First-principles data

HSE06-D3(BJ) gives the band of the torsion of OH bonded to Si (one mode per cell) at the reacting site before the step O-HfBr3* + NH3 → O-HfBr2(NH2)* + HBr (earlier: HfBr4 binds at O-H and loses Br as HBr) on Q³ α-cristobalite SiO<sub>2</sub>(101) surface (4.9 SiOH nm⁻²) (1.6 nm² cell) (remark: not checked against measurements) an infrared intensity (per cell, field normal to the surface) of 0.5 km/mol.
optB86b-vdW on r²SCAN geometries gives K on Ru's site in RuSi (Pm-3m) (remark: not checked against measurements; may not be converged with the cell's size) a solution energy (against bulk K and bulk Ru) of 7.05 eV.